Computed values

When CoFe2VTa2 (C2/m) is calculated with r2SCAN+rVV10 (remark: doubtful), the electronic density of states near the Fermi level (within about 0.4 eV) is 1.006 states/eV per atom, the DOS spin polarization near EF is -9.52 % and the largest single-site spin moment (m_max) is 2.284 μ_B.
When FrPtCl5F (Cm) is calculated with HSE06, the electronic density of states near the Fermi level (within about 0.4 eV) is 0.795 states/eV per atom and the ω_max(Γ) of the simulation cell is 523.8 cm⁻¹.